DFT results

ZrCsI3 [P63/mmc]; PBEsol; density of electronic states g(E) within roughly 0.2 eV on either side of the Fermi level: 0.620 states/eV per atom
Al3Co6MoHf2 [P4/mmm], +2.4% (001) biaxial strain; MACE-MPA-0 (machine-learned potential) (remark: doubtful: it relaxed to a cell whose proportions differ from the given one's by over 8%); atomic volume: 13 Å3/atom
Al4AuNi [P3m1]; MS-B86bl; atomic volume: 15 Å3/atom
lanthanum oxide (La2O3) [Pnma], +1% (100) biaxial strain; PBEsol; electron effective mass: 0.80 m0
NiCoPt6Fe4 [P4/mmm], 8 GPa; r2SCAN; magnetization M: 1.5 μB per atom
Mn2BeMgTe4 [R3m]; HSE06 (remark: not the ground state); compression modulus: 42 GPa
IrLaBa2O6 [C2/m], +1% (001) biaxial strain; vdW-DF2; magnetization M: 0.2 μB per atom
SrAg2Te2 [C2/c]; SevenNet-l3i5 (machine-learned potential); ΔE_f: -0.7 eV per atom
MoPd3 [P63/mmc]; PET-OMat-S (machine-learned potential); ΔE_f: 0.0 eV per atom
SnY3Mg2 [P-3m1]; SevenNet-l3i5 (machine-learned potential); lowest optical phonon frequency at Γ (imaginary shown as negative): 73.80 cm^-1
Cu3AuS2 [R32], +4.5% uniaxial strain along [0001], other dimensions held; SevenNet-l3i5 (machine-learned potential); strain energy per atom: 5.821 meV/atom; uniaxial normal stress (compression negative): 1.930 GPa
Zn5HgS5Se [P3m1], -0.8% strain applied along the [0001] axis; Stillinger-Weber (force field); strain energy per atom: 0.386 meV/atom; uniaxial normal stress (compression negative): -0.737 GPa
YPo [R-3m]; LDA; density of electronic states g(E) within roughly 0.4 eV on either side of the Fermi level: 0.678 states/eV per atom
Ga4InHgTe8 [P-42m]; LAK; density of electronic states g(E) within roughly 0.4 eV on either side of the Fermi level: 0.340 states/eV per atom
Zn2MgCa3N2As2 [Pm]; r2SCAN+D4 (remark: doubtful: it includes the strain energy of another functional's geometry); ΔE_f: -0.9 eV per atom
La5BaTe8 [I-4]; PBEsol; density of electronic states g(E) within roughly 0.4 eV on either side of the Fermi level: 0.646 states/eV per atom; G_H: 29.24 GPa; aggregate Young's modulus Y (VRH): 74.26 GPa; C11: 101.7 GPa; C12: 30.28 GPa; C13: 28.17 GPa